Calculated properties

w-AlN(0001) capacitor (Pd(111) electrodes, shorted, V = 0), 8 cation planes thick, fcc Pd strained to fit the film, abrupt single-domain model, planes counted from the interface that the polarization points away from
functional: r2SCAN+rVV10
remark: not checked against measurements
out-of-plane polar shift between the cation and anion sublattices at cation layer 7: 0.58 Å
out-of-plane polar shift between the cation and anion sublattices at cation layer 8: 0.63 Å